First-principles data

rutile SnO2 in P42/mnm, interstitial Ag, with the pure elements as reservoirs
functional: hybrid DFT (HSE06)
remark: a lower state may be missing; not checked against measurements
formation energy with the Fermi level at midgap: 3.41 eV
most stable charge state with the Fermi level at midgap: 1 e
ΔEf(q = +3) with the Fermi energy at the VBM: 0.39 eV
ΔEf(q = +2) with the Fermi energy at the VBM: 0.72 eV
ΔEf(q = +1) with the Fermi energy at the VBM: 1.98 eV

Mo((CH3)3CN)2(N(CH3)2)2 adsorbed on Mo(110) precovered with 24.0 B per nm², periodic surface cell of 1.75 square nanometres
functional: optB88-vdW//rev-vdW-DF2
remark: the same calculation in rev-vdW-DF2 missed its lab check on clean surfaces; the search may have missed a lower arrangement of the layer; it binds differently on the clean surface
coverage-induced change in adsorption energy from the clean surface (positive if weaker): 0.59 eV

the gas-phase dissociation CdBr → Cd + Br
functional: CCSD(T)//ωB97X-D3(BJ)
remark: not checked against measurements
bond dissociation energy (BDE) at 0 K: 1.37 eV

elemental silicon-I, B–S complex (B_Si–S_Si), charge 0, spin 1/2, about C3v symmetry, nucleus: Si with 1 B at 2.02 Å and 3 Si at 2.36 to 2.38 Å, 2.02 Å from the atom with the most spin, mean of 3 alike
functional: hybrid DFT (HSE06)
remark: probably depends on the cell's size; the isotropic part lacks core polarization
A_iso(²⁹Si): 16.9 MHz
²⁹Si anisotropic HFCC A_aniso (A∥ = A_iso + 2A_aniso): 0.32 MHz

free-standing Hf0.5Zr0.5O2 slab (parent phase: polar orthorhombic Pca21, orientation: (001), cation layers: 4), polar axis ∥ c, alternating Hf/Zr planes, relaxed in-plane cell, as-cut areas, clean, +/− faces from as-cut P
functional: r²SCAN on r²SCAN+rVV10 geometries
remark: not checked against measurements; the film left that phase as it relaxed, and what it became depends on the search
surface excess energy per unit area relative to the parent crystal, averaged over both sides: 0.953 J m⁻²
relative energy with the bulk monoclinic (P21/c) phase set to zero: 448.5 meV per cation
difference in vacuum energy level, positively poled face minus negatively poled face: 0.00 eV

c-[CH(O)CH2CH2CHCHCH2CH2CH]* + O* → c-[CCH(O)CH2CH2CHCHCH2CH2]* + OH* on Ir(111)
functional: RPBE//rev-vdW-DF2
transition-state energy relative to the separately adsorbed reactants: 0.96 eV

HCl/Ge(100) at a coverage of 0.8 HCl per nm², starting from the clean p(2×2) buckled-dimer surface, reaction HCl(g) → HCl(surface, split or whole), in-plane supercell area: 1.28 nm2
functional: r²SCAN+rVV10
remark: this method missed its lab check on metals
average ΔE of reaction over the coverage range from zero to the present coverage: -1.94 eV

4H-carborundum in P63mc, #186, interstitial Ti (Ti_i), 4H polytype, charge +1, spin 3/2, about C3v symmetry, nucleus: C with 4 Si at 1.86 to 1.89 Å, 3.94 Å from the atom with the most spin, mean of 3 alike
functional: r²SCAN on HSE06 geometries
∫(ρ↑ − ρ↓) dV over the atom's Voronoi cell: 0.009 electrons